DFT results

Rb2AgPS4 (space group P-1), (100) surface, 11.5 Å film
functional: mBEEF
E_vac − E_VBM: 4.48 eV

HBiSe2O6 (space group Cmc21), freestanding sheet, 3-layer-thick film
functional: r2SCAN+D3(BJ)
remark: doubtful: the cell may not be fully relaxed
cleavage energy Ecl: 0.19 J m-2

Mg2AgGa8 (space group P4/mmm), neutral Ag-on-Ga antisite (site 2 of 3), 33-atom cell, from the pure elements
functional: MS-PBEl
remark: doubtful: it includes the strain energy of another functional's geometry
formation energy E_f: -0.18 eV

SrAlSi2 (space group P-3m1)
functional: WC
N(E) within ~0.4 eV of EF: 0.219 states/eV per atom

CoCu3Al6 (space group P3m1), mercury substituting for aluminum (site 6 of 6), 1/18 substitution
functional: TM
N(E) within ~0.4 eV of EF: 0.221 states/eV per atom

YCu2As2 (space group P-3m1), (11-20) face, slab thickness = 8.1 Å
functional: r²SCAN
vacuum work function: 4.42 eV

SrLaNiO4 (space group I4mm), (100) face, slab thickness = 3.8 Å
functional: GGA-PBEsol
vacuum work function: 3.66 eV

Sr2Pd4PSb3 (space group P-4m2), tin substituting for antimony (4-fold site), 1/12 substitution
functional: r²SCAN
N(E) within ~0.4 eV of EF: 0.468 states/eV per atom

Mg2GaBiN4 (space group Pmc21)
functional: GLLB-SC
reciprocal of the direction-averaged inverse hole effective mass: 0.842 mₑ

CsCuTiSe3 (space group P21/m)
functional: GGA-PBEsol
K0: 35 GPa

CaC4O4 (calcium squarate) (space group I41/amd), (110) face, slab thickness = 9.7 Å
functional: HISS
EA: 2.76 eV

LiBa5Nb4O15 (space group R-3m), neutral oxygen monovacancy (site 3 of 3), 25-atom supercell
functional: r²SCAN
mean outward NN displacement Δr around the defect: 0.056 Å
maximum change in position of a host atom: 0.123 Å

SnGe4 (space group C2/m), indium substituting for tin, 1/6 substitution
functional: r²SCAN
energy of substitution: -0.20 eV

AgInS2 (silver indium sulfide) (space group R3m), neutral indium monovacancy, 28-atom simulation cell, with respect to the elemental phases
functional: PET-OMat-S (machine-learned potential)
formation energy E_f: 3.35 eV

FeCo2Pt (space group I-4m2), (100) face, slab thickness = 7.2 Å
functional: HSE
vacuum work function: 4.35 eV

Ti2Pd9Ge (space group P4/mmm)
functional: r2SCAN+SOC
N(E) within ~0.4 eV of EF: 0.313 states/eV per atom